According to LAK on r2SCAN geometries, an O atom (neighbours Ga at 1.92 Å (which has 5 O), In at 2.18 Å (4 O), In at 2.35 Å (6 O), In at 2.36 Å (6 O); 4.12 Å from the defect) at an O vacancy with one H 2.5 Å away (charge 0; as H on metal; the missing O was bonded to 2 In and 2 Zn; the metals nearest to the vacant site are In at 2.3 Å, Zn at 2.4 Å, Zn at 2.4 Å, In at 2.8 Å and Zn at 2.9 Å) in amorphous form of InGaZnO4 (remark: not checked against measurements; a learned potential made the glass; it may ionize in a larger cell; this form is never the stable one in HSE06) has an oxygen-17 isotropic hyperfine coupling (HFC) of -127 MHz, a smallest-magnitude principal value of the ¹⁷O hyperfine tensor of -117 MHz, a principal ¹⁷O HFCC (middle in magnitude) of -118 MHz and a ¹⁷O HFC tensor principal value of greatest magnitude of -145 MHz.